O1 Zr3 in R-3c by PBEsol with the coupling to phonons -> electronic specific heat coefficient γ 4.29 mJ/(mol K²)
Ca6 O8 Zr1 in Fm-3m by r2SCAN, of the electrons alone, at long wavelengths -> real part of the refractive index 1.850, linear birefringence 0.000